Crystal & System & Method & Remark & Ratio of the interatomic potential to the unscreened nuclear Coulomb repulsion at 0.9 Å & Ratio of the interatomic potential to the unscreened nuclear Coulomb repulsion at 1 Å & Ratio of the interatomic potential to the unscreened nuclear Coulomb repulsion at 1.1 Å & Ratio of the interatomic potential to the unscreened nuclear Coulomb repulsion at 1.2 Å & Ratio of the interatomic potential to the unscreened nuclear Coulomb repulsion at 1.3 Å & Ratio of the interatomic potential to the unscreened nuclear Coulomb repulsion at 1.4 Å \\
\hline
pair of neutral Sn and Lu atoms in vacuum & state: lowest found, ratio: interaction energy / unscreened nuclear repulsion energy & scalar-relativistic r²SCAN & not checked against measurements & 0.00741 & 0.00520 & 0.00373 & 0.00269 & 0.00194 & 0.00139 \\